MACE-MPA-0 (machine-learned potential) gives LaFe2C2 (I4/mmm) (+4.5% (001) biaxial strain) an E(ε) − E(0) of 34.93 meV/atom and a direction-averaged in-plane stress σ_ip (positive for tension) of 10.11 GPa. Tersoff (force field) predicts that β-beryllium monoxide (-1.2% (100) biaxial strain) has an E(ε) − E(0) of 3.486 meV/atom and a direction-averaged in-plane stress σ_ip (positive for tension) of -5.948 GPa. r2SCAN meta-GGA predicts that In4PAsSb2 (Pmm2) (+1% (001) biaxial strain) has an E(ε) − E(0) of 1.344 meV/atom and a direction-averaged in-plane stress σ_ip (positive for tension) of 0.693 GPa. GGA-PBEsol gives half-Heusler TiPtGe (F-43m) (uniaxial strain ε = +1% along [001]) an E(ε) − E(0) of 0.560 meV/atom and a σ_uniaxial (tensile > 0) of 1.148 GPa. GGA-PBEsol predicts that sodium lutetium sulfide (NaLuS2) (R-3m) (+3% (0001) biaxial strain) has an E(ε) − E(0) of 14.41 meV/atom and a direction-averaged in-plane stress σ_ip (positive for tension) of 3.506 GPa. DFT-LDA gives Na2PtSe2 (Cmc21) (+2.4% uniaxial strain along [010]) an E(ε) − E(0) of 1.589 meV/atom and a σ_uniaxial (tensile > 0) of 0.973 GPa. GGA-PBEsol predicts that Al4NAs3 (Amm2) (+1% (001) biaxial strain) has an E(ε) − E(0) of 1.037 meV/atom and a direction-averaged in-plane stress σ_ip (positive for tension) of 0.870 GPa. GGA-PBEsol predicts that CaAl2Te4 (P4/nbm) (-0.5% biaxial strain in the (001) plane) has an E(ε) − E(0) of 0.289 meV/atom and a direction-averaged in-plane stress σ_ip (positive for tension) of -0.310 GPa.